DFT results

At the r²SCAN level, Ru impurity in the Σ17 (410)/[001] symmetrical tilt grain boundary of fcc Cu (substituting for Cu 2.2 Å from the boundary plane, one solute atom per 0.79 nm²) (remark: this method missed its lab check) shows a segregation energy relative to a substitutional site in bulk Cu (negative = favorable segregation) of -0.01 eV.